We ran DFT (r2SCAN) on TiGeSi (C2/c, No. 15) (T/K = 300) (remark: metallic, and in good metals electrons carry most of the heat; the lattice part leaves out scattering by electrons, so may be too high) and found that its electron thermal conductivity ke at 300 K (WF law) is 55 W/m·K, its lattice thermal conductivity κL in the a direction is 9.8 W/m·K, its b-direction phonon thermal conductivity kph is 8.7 W/m·K and its κL along c is 14 W/m·K. When orthorhombic Ni2Si (T/K = 300) is calculated with DFT (r2SCAN) (remark: metallic, and in good metals electrons carry most of the heat; the lattice part leaves out scattering by electrons, so may be too high), the electron thermal conductivity ke at 300 K (WF law) is 40 W/m·K, the phonon thermal conductivity (κph) is 4.6 W/m·K, the lattice thermal conductivity κl in the absence of isotopic disorder is 4.7 W/m·K, the lattice thermal conductivity including grain-boundary scattering (100 nm grains) is 3.7 W/m·K, the lattice contribution to the thermal diffusivity is 1.3 mm²/s, the constant-volume heat capacity is 3.44 MJ/(m³ K) and the heat-capacity-weighted anharmonic phonon linewidth as a percentage of frequency is 2.3. Experiment gives it a thermal conductivity of 25 W/(m K) (298 K). We ran DFT (r2SCAN) on MoPt (Pmma) (at 300 K) (remark: metallic, and in good metals electrons carry most of the heat; the lattice part leaves out scattering by electrons, so may be too high) and found that its electron thermal conductivity ke at 300 K (WF law) is 41 W/m·K, its lattice thermal conductivity κL in the a direction is 11 W/m·K, its b-direction phonon thermal conductivity kph is 28 W/m·K and its κL along c is 8.5 W/m·K. We ran DFT (r2SCAN) on Ru7B3 (P63mc, No. 186) (T/K = 300) (remark: metallic, and in good metals electrons carry most of the heat; the lattice part leaves out scattering by electrons, so may be too high) and found that its electron thermal conductivity ke at 300 K (WF law) is 5.3 W/m·K, its phonon thermal conductivity (κph) is 4.0 W/m·K, its lattice thermal conductivity κl in the absence of isotopic disorder is 4.1 W/m·K, its lattice thermal conductivity including grain-boundary scattering (100 nm grains) is 3.1 W/m·K, its lattice contribution to the thermal diffusivity is 1.3 mm²/s, its constant-volume heat capacity is 3.09 MJ/(m³ K) and its heat-capacity-weighted anharmonic phonon linewidth as a percentage of frequency is 2.1.